We ran DFT-r2SCAN on a neutral S vacancy (V_S) (4-fold site) in In5S8 (space group I-4m2, #119) (supercell of 26 atoms) and found that its DOS near E_F (about ±0.4 eV) is 0.079 states/eV per atom.
When neutral Ti on the Ta site (Ti_Ta) (site 1 of 2) in Ta2TiC3 (space group P-3m1, #164) (supercell of 48 atoms) is calculated with DFT-HSE06, the DOS near E_F (about ±0.4 eV) is 0.254 states/eV per atom.
We ran DFT-r2SCAN on a neutral Ir vacancy (V_Ir) in Sr2IrN2 (space group I4/mmm, #139) (supercell of 25 atoms) and found that its DOS near E_F (about ±0.4 eV) is 0.454 states/eV per atom.
When neutral Ge on the Hf site (Ge_Hf) in Hf2NbGe (space group P4/mmm, #123) (supercell of 32 atoms) is calculated with optB88-vdW, the DOS near E_F (about ±0.4 eV) is 0.810 states/eV per atom.